First-principles data

compound & symmetry & theory & remark & magnetic moment [μB/atom] & measured \\
\hline
CdMg$_{5}$S$_{6}$ & P31m & r2SCAN+rVV10 & - & 0.0 & - \\
Cs$_{3}$STe$_{2}$ & P31m & r2SCAN+rVV10 & - & 0.0 & - \\
inverse spinel magnesium gallate & Imma & r2SCANh & - & 0.0 & - \\
cubic Laves phase LaPt$_{2}$ & - & r2SCAN meta-GGA & - & 0.0 & - \\
S$_{16}$SbTe$_{7}$ & R$\bar{3}$m & HSE06+D3 & - & 0.0 & - \\
As$_{3}$Ca$_{3}$Ga & Pnma & r2SCAN meta-GGA & - & 0.0 & - \\
GePtSc & Pnma & r2SCAN+rVV10 & - & 0.0 & - \\
ScVO3 & Pnma & r2SCAN meta-GGA & the magnetic order is undecided & 0.0 & - \\
O$_{2}$PbSr & P2$_{1}$/m & r2SCAN meta-GGA & - & 0.0 & - \\
tetragonal BeCdSn$_2$P$_4$ & No. 82 & r2SCANh & - & 0.0 & - \\
InS$_{3}$Sb & Cmc2$_{1}$ & r2SCAN+rVV10 & - & 0.0 & - \\
Sn$_{2}$Zr & Fddd & r2SCAN meta-GGA & - & 0.0 & - \\
copper tantalum telluride & P$\bar{4}$3m & HSE06 hybrid DFT & - & 0.0 & - \\
RbNa3Li12Si4O16 & I4/m & r2SCAN meta-GGA & - & 0.0 & - \\
AsIn$_{3}$S$_{2}$ & Immm & r2SCANh & - & 0.0 & - \\
IrO$_{33}$Pb$_{27}$Ti$_{2}$ & P1 & r2SCAN+rVV10 & the magnetic order is undecided & 0.0 & - \\
Ba2Au17 & R-3m & r2SCAN meta-GGA & - & 0.0 & - \\
CoInZr & P$\bar{6}$2m & r2SCAN+rVV10 & the magnetic order is undecided & 0.1 & - \\
PbSe$_{3}$Te & Pnma & r2SCAN+rVV10 & - & 0.0 & - \\
Ba$_{2}$O$_{6}$SrTe & Fm$\bar{3}$m & r2SCAN meta-GGA & - & 0.0 & - \\
Cr$_{11}$Si$_{24}$V & F222 & r2SCANh & - & 0.0 & - \\
Au$_{2}$BaS$_{2}$ & I4$_{1}$/amd & r2SCAN meta-GGA & - & 0.0 & - \\
CsGaP & P2$_{1}$/c & r2SCAN+rVV10 & - & 0.0 & - \\
Nd$_{3}$SbSe$_{2}$ & Immm & r2SCAN meta-GGA & 4f moments left out & 0.0 & - \\
Zn4TeS3 & P-43m & HSE06+D3 & - & 0.0 & - \\
MnO$_{6}$TeZn & P$\bar{3}$1c & r2SCAN+U & - & 0.0 & - \\
GaK$_{3}$S$_{3}$ & P2$_{1}$/c & HSE06 hybrid DFT & - & 0.0 & - \\
In2SiS3 & P-1 & optB86b-vdW & - & 0.0 & - \\
Ag$_{4}$Sc & I4/m & r2SCAN meta-GGA & - & 0.0 & - \\
BiPd2Te3 & P-3m1 & r2SCAN meta-GGA & - & 0.0 & - \\
ordered Mg$_{0.25}$Zn$_{0.75}$Se & I$\bar{4}$2m & r2SCAN meta-GGA & - & 0.0 & - \\
bismuth nickel manganese oxide & C2/c & r2SCAN+U+rVV10 & - & 0.5 & Bi2NiMnO6 (C2): saturation moment per atom 0.4 μB (bulk) \\